First-principles data

BEEF-vdW run on monoclinic Ca8Cu3Ni (Pm) (remark: doubtful: it includes the strain energy of another functional's geometry) finished: enthalpy of mixing ΔH_mix from the Pnma end members Ca2Ni and Ca2Cu = -0.665 meV/atom